First-principles data

Formula; Symmetry; Method; Remark; Result
IrPd2NiGe2; P4/nmm, tetragonal; DFT-PBEsol; -; softest optical mode frequency at q = 0 (negative if unstable) 26.54 cm-1
TaNbC2; P-6m2, hexagonal; MACE-MPA-0 (machine-learned potential); -; softest optical mode frequency at q = 0 (negative if unstable) 116.6 cm-1
FeCo2Si6; P-3m1, trigonal; DFT-PBEsol; -; softest optical mode frequency at q = 0 (negative if unstable) 94.85 cm-1
SiV2MoO10; P-4; PET-MAD-S 1.6+D3(BJ) (machine-learned potential); -; softest optical mode frequency at q = 0 (negative if unstable) 119.1 cm-1
CoPt2Ni; Pmmm, orthorhombic; MACE-MPA-0 (machine-learned potential); -; softest optical mode frequency at q = 0 (negative if unstable) 82.28 cm-1
TiNbAlC; P-6m2; DFT-PBE; -; softest optical mode frequency at q = 0 (negative if unstable) 87.99 cm-1
NbWSi4; C2/m, monoclinic; DFT-PBEsol; -; softest optical mode frequency at q = 0 (negative if unstable) 171.2 cm-1
AuCuSnBi; P3m1; PET-OMAD-S (machine-learned potential); -; softest optical mode frequency at q = 0 (negative if unstable) 75.26 cm-1
YNbSi4; Amm2, orthorhombic; PET-OMAD-S (machine-learned potential); -; softest optical mode frequency at q = 0 (negative if unstable) 150.1 cm-1
SnSi2N4; P2_1/m, monoclinic; DFT-PBEsol; -; "softest optical mode frequency at q = 0 (negative if unstable) 90.64 cm-1; average ε∞ 4.909; static refractive index n(0) averaged over directions 2.216"
AlB3P2As2; R3m; DFT (LDA); -; softest optical mode frequency at q = 0 (negative if unstable) 90.91 cm-1
NiCuAl; I4mm, tetragonal; DFT-PBE; -; softest optical mode frequency at q = 0 (negative if unstable) 193.1 cm-1
Ni2GeSi; Pmc21; DFT-PBE; -; softest optical mode frequency at q = 0 (negative if unstable) 119.1 cm-1
PbSn4Se5; I4/mmm, tetragonal; PET-OMat-S (machine-learned potential); -; softest optical mode frequency at q = 0 (negative if unstable) -41.69 cm-1
Ti4N4Cl3Br; Fmm2, orthorhombic; PET-OMat-S+D3(BJ) (machine-learned potential); -; softest optical mode frequency at q = 0 (negative if unstable) 73.24 cm-1
Ni2Cu3; Immm, orthorhombic; MACE-MPA-0 (machine-learned potential); -; softest optical mode frequency at q = 0 (negative if unstable) 98.56 cm-1
Hf3ZrN4; Imm2, orthorhombic; MACE-MPA-0 (machine-learned potential); -; softest optical mode frequency at q = 0 (negative if unstable) 115.5 cm-1
NaLiAl2O4; C2/m, monoclinic; DFT-PBEsol; -; "softest optical mode frequency at q = 0 (negative if unstable) 180.6 cm-1; average ε∞ 3.039; static refractive index n(0) averaged over directions 1.743"
TiSn2S6; C2/m, monoclinic; DFT (LDA); -; softest optical mode frequency at q = 0 (negative if unstable) -107.6 cm-1
WMoS2Te2; Cm; PET-OMAD-S+D3(BJ) (machine-learned potential); -; softest optical mode frequency at q = 0 (negative if unstable) 136.0 cm-1
NiClI; R3m; PBE+D3(BJ); -; softest optical mode frequency at q = 0 (negative if unstable) 110.4 cm-1
In3Ga2P3As2; Cm, monoclinic; DFT-PBE; -; softest optical mode frequency at q = 0 (negative if unstable) 48.66 cm-1
GaVC2; P6_3mc, hexagonal; DFT-PBEsol; -; softest optical mode frequency at q = 0 (negative if unstable) 78.11 cm-1
ScNbCo2Sb2; R3m, rhombohedral; PET-OMat-S (machine-learned potential); -; softest optical mode frequency at q = 0 (negative if unstable) 122.4 cm-1
Ga3Al2PAs4; R3m, rhombohedral; DFT-PBE; -; softest optical mode frequency at q = 0 (negative if unstable) 45.52 cm-1
ZrTiSi2; P2_1/m, monoclinic; PET-OMAD-S (machine-learned potential); -; softest optical mode frequency at q = 0 (negative if unstable) 159.6 cm-1
PtNiAlAs; Pmn2_1, orthorhombic; PET-OMat-S (machine-learned potential); -; softest optical mode frequency at q = 0 (negative if unstable) 62.66 cm-1
In5P4As; I-4m2; DFT-PBE; -; softest optical mode frequency at q = 0 (negative if unstable) 46.12 cm-1
Hf2Zr2S5Se3; Cm; PET-OMAD-S+D3(BJ) (machine-learned potential); -; softest optical mode frequency at q = 0 (negative if unstable) 49.49 cm-1
VAsO5; P-1, triclinic; MACE-MPA-0+D3(BJ) (machine-learned potential); doubtful: it relaxed to a cell whose proportions differ from the given one's by over 8%; softest optical mode frequency at q = 0 (negative if unstable) 87.90 cm-1
Mg2Pt3O8; R-3m, rhombohedral; DFT-PBEsol; -; "softest optical mode frequency at q = 0 (negative if unstable) 134.2 cm-1; average ε∞ 5.869; static refractive index n(0) averaged over directions 2.423"
CoCuO4; Cmmm, orthorhombic; MACE-MPA-0 (machine-learned potential); -; softest optical mode frequency at q = 0 (negative if unstable) 67.79 cm-1